Simulation summary

Crystal & Symmetry & Case & Functional & Remark & Result \\
\hline
V_O in an Ru(0001)/a-SiO$_2$/Ru(0001) stack with 1.1 extra O atoms per nm² & - & 3.8 Å from the electrode's outer plane at interface 2, in the amorphous SiO2, at a site bonded to 2 Si, 10.5×10¹³ per cm² & LAK & one site in one model; not checked against measurements & E$_f$(E$_F$,electrode) relative to molecular O$_2$ 5.85 eV; oxygen scavenging energy of this site, with the O ending as an interstitial in the electrode interior (negative = favorable) 6.71 eV; segregation energy of this site's O to the nearer interface (negative = segregation favored) 2.98 eV \\
antipolar orthorhombic (Pbca) HfO2 with Nd on 12.5% of the cation sites and compensating vacancies on 3.12% of the O sites & - & stress-free, one quasi-random Hf28Nd4O62 cell & LDA & not checked against measurements; the polar phase is strongly distorted & energy relative to the polar orthorhombic Pca2_1 phase 0.2 meV per formula unit \\
N vacancy near the interface of Si$_3$N$_4$ on polar Al$_{0.25}$Ga$_{0.75}$N surfaces & - & 5.3 Å into the amorphous Si3N4 from interface 2, the N face, (000-1), of Al0.25Ga0.75N against Si3N4, at a site bonded to 3 Si & r²SCAN & one site in one model; one charge is only metastable; includes a wider rearrangement of the stack; the same calculation in HSE06 missed its lab check & defect transition level (+1/-1) above E$_V$ of Al$_{0.25}$Ga$_{0.75}$N 3.07 eV \\
gaseous Si(NMe2)(OMe) & - & name: (dimethylamido)(methoxo)silicon & ωB97X-D3(BJ) & - & Hirshfeld partial charge on silicon 0.21 e; Hirshfeld charge of the dimethylamido group -0.06 e; methoxy group Hirshfeld charge q(OMe) -0.15 e \\
Si$_{0.5}$Ge$_{0.5}$(100)-2×1 with one H saturating the dangling bond of each dimer atom & - & etch step (*Ge)(*GeH)(*Si)SiH + F2(g) → (*GeH)(*Si)SiHF + *GeF (F2 breaking the Si-Ge back bond), at the Si that starts bonded to H at 1.49, Si at 2.36, Ge at 2.40 and Ge at 2.45 Å, whose 2.40 Å bond breaks, 1.22 nm² cell & RPBE//r2SCAN+rVV10 & not checked against measurements; one random arrangement of the alloy & E$_{rxn}$ (product minus isolated reactants) -5.44 eV \\
gas-phase reaction ZnEt → Zn + Et & - & - & ωB97M(2)//PBE0-D3(BJ) & - & BDE at 298 K 50.6 kJ/mol \\
clean W(110) surface & - & surface W atom (bonded to 10 W, and to Si and I of the adsorbate; 0.1 Å above the adsorbate-free surface's top heavy atom; one of 2 alike) beside reacted SiH2I2 (split into SiH2 (on W) and 2 × I (on W)), coverage 0.88 per nm² & RPBE ΔSCF on r2SCAN+rVV10 geometries & its lab check passed, but had no case like this; other products may be lower & E$_B$(W 4f7/2) (E$_F$ = 0, calibrated to one experimental line) 31.26 eV; tungsten 4f7/2 core-electron binding energy shift (ΔCEBE) from the same level in the substrate -0.13 eV \\
Pd$_5$ZnP & P4/mmm & - & PBEsol + Boltzmann transport & the same calculation in r2SCAN missed its lab check & ρ$_{ph}$ along the a axis at 673 K 34.7 micro-ohm cm; electron-phonon resistivity at 673 K along [001] 27.1 micro-ohm cm; direction-averaged phonon-limited resistivity at 673 K 31.7 micro-ohm cm \\
Sn-doped rutile TiO$_2$ (1 Sn replacing Ti in 8 formula units) & - & stress-free, space group C2/m, the ideal rutile cell's axes a ≤ b & GGA-PBEsol & the same calculation in PBEsol on the r2SCAN+rVV10 structure missed its lab check & ε$_∞$,aa 6.68; bb component of the electronic dielectric tensor 6.68; optical dielectric constant along the c axis 8.01 \\
Si/Ce co-substituted ZrO$_2$ (monoclinic, P21/c) with cation fractions of 6.25% and 6.25%, respectively & - & stress-free, one quasi-random Zr28Si2Ce2O64 cell & GGA-PBEsol & not checked against measurements; the monoclinic phase is strongly distorted & pseudocubic short-axis length 5.144 Å; intermediate pseudo-cubic cell parameter 5.152 Å; longest pseudocubic lattice constant 5.375 Å \\
Al3Ti & I4/mmm & free-standing 0.46 nm diameter [100] nanowire, D022 structure, 4 atoms per repeat, as Al3Ti, 300 K, current along the wire & RPBE on rescaled r2SCAN geometries & not checked against measurements; functionals differ widely on its moments & ballistic-limit conductance (chemical potential shift Δμ = -0.2 eV) 2.15 G₀; ballistic-limit conductance (chemical potential shift Δμ = -0.1 eV) 1.82 G₀; ballistic-limit conductance (chemical potential shift Δμ = +0.1 eV) 1.46 G₀; ballistic-limit conductance (chemical potential shift Δμ = +0.2 eV) 2.07 G₀ \\
4H-SiC & - & point defect Mo$_{i}$ & DD-RSH-CAM & a lower state may be missing; this method missed its lab check on levels & zero-phonon transition energy for hole capture by the q = 0 defect 2.03 eV; reorganization energy for hole capture by the q = 0 defect 0.40 eV; avg. phonon energy (h⁺ capture at q = 0) 82 meV; Huang–Rhys factor (lower bound) for hole capture in the 0 charge state 4.8; classical energy barrier for hole capture by multiphonon emission at charge 0 1.66 eV; luminescence band maximum for radiative capture of a hole by the defect with charge 0 1.63 eV \\